{"formula": "tetragonal MgScPd6", "sg": "P4/mmm", "case": "neutral palladium antisite on the magnesium site (PdMg), simulation box of 32 atoms", "xc": "HSE", "DOS near E_F (about ±0.4 eV) [states/eV per atom]": 0.573}
{"formula": "(100) tetragonal Ca2Mg5Y surface", "sg": "I4/mmm", "case": "t_film = 5.3 Å", "xc": "GGA-PBEsol", "surface energy σ [J/m^2]": 0.8}